Task: estimate the ωB97X-D3(BJ) result for gaseous SiCpH2 (name: (cyclopentadienyl)dihydridosilicon).
Answer: Hirshfeld charge on Si 0.22 e, Hirshfeld charge of the cyclopentadienyl ligand -0.07 e, net Hirshfeld charge on each monatomic H ligand of the central Si -0.08 e, spin population (Hirshfeld) of the silicon atom 0.77, Hirshfeld α − β electron population of the cyclopentadienyl ligand 0.13 and Hirshfeld spin population ρ_spin of each single-atom H substituent on the central Si 0.05

Q: What does ωB97X-D3(BJ) give for gaseous SiF(OEt)⁺ (doublet, cation of: ethoxofluorosilicon)?
A: The Hirshfeld charge on Si is 0.90 e, the Hirshfeld charge on F is -0.09 e, the Hirshfeld charge of the OEt ligand is 0.19 e, the spin population (Hirshfeld) of the silicon atom is 0.73, the spin population (Hirshfeld) of the fluorine atom is 0.09 and the OEt Hirshfeld spin population is 0.17.

Q: What does ωB97X-D3(BJ) give for gaseous Si(nPr)F2⁺ (singlet, cation of: difluoro(propyl)silicon)?
A: The Hirshfeld charge on Si is 0.76 e, the Hirshfeld charge on the propyl ligand is 0.47 e and the Hirshfeld partial charge on each fluorine atom is -0.12 e.

Task: estimate the ωB97X-D3(BJ) result for gaseous SiEt2Cl2⁻ (doublet, anion of: dichlorodiethylsilane) (remark: the ion is at best metastable).
Answer: Hirshfeld charge on Si 0.18 e, net Hirshfeld charge on each C2H5 ligand -0.22 e, Hirshfeld partial charge on each chlorine atom -0.37 e, spin population (Hirshfeld) of the silicon atom 0.58, Hirshfeld spin population on each ethyl ligand 0.06 and Hirshfeld Nα − Nβ for each Cl atom 0.15

Task: estimate the ωB97X-D3(BJ) result for gaseous SiCl2(NEtMe)⁺ (singlet, cation of: dichloro(ethylmethylamido)silicon).
Answer: Hirshfeld charge on Si 0.60 e, Hirshfeld partial charge on each chlorine atom 0.08 e and q_Hirshfeld(NEtMe) 0.25 e

Q: What does ωB97X-D3(BJ) give for gaseous Si(CF3)Cl3⁻ (doublet, anion of: trichloro(trifluoromethyl)silane)?
A: The Hirshfeld charge on Si is 0.13 e, the sum of Hirshfeld atomic charges over the CF3 group is -0.29 e, the lowest Cl Hirshfeld atomic charge is -0.31 e, the maximum Hirshfeld partial charge among the Cl atoms is -0.22 e, the spin population (Hirshfeld) of the silicon atom is 0.54 and the CF3 Hirshfeld spin population is 0.03.

Q: What does ωB97X-D3(BJ) give for gaseous SiH3I⁺ (doublet, cation of: iodosilane)?
A: The Hirshfeld charge on Si is 0.45 e, the Hirshfeld partial charge on each hydrogen atom is -0.01 e, the Hirshfeld charge on I is 0.57 e, the spin population (Hirshfeld) of the silicon atom is 0.03, the Hirshfeld Nα − Nβ for each H atom is 0.00 and the spin population (Hirshfeld) of the iodine atom is 0.94.

Task: estimate the ωB97X-D3(BJ) result for gaseous Si(O)H(OH) (name: hydrido(hydroxo)oxosilicon).
Answer: Hirshfeld charge on Si 0.60 e, Hirshfeld charge of the monatomic O ligand on the Si center -0.48 e, Hirshfeld charge of the monatomic H ligand on the Si center -0.03 e and charge on the hydroxy group from Hirshfeld population analysis -0.09 e

Task: estimate the ωB97X-D3(BJ) result for gaseous SiH3(OEt)⁺ (doublet, cation of: ethoxysilane).
Answer: Hirshfeld charge on Si 0.53 e, net Hirshfeld charge on each monatomic H ligand of the central Si -0.01 e, Hirshfeld charge of the OEt ligand 0.53 e, spin population (Hirshfeld) of the silicon atom 0.03, Hirshfeld spin population ρ_spin of each single-atom H substituent on the central Si 0.02 and OEt Hirshfeld spin population 0.93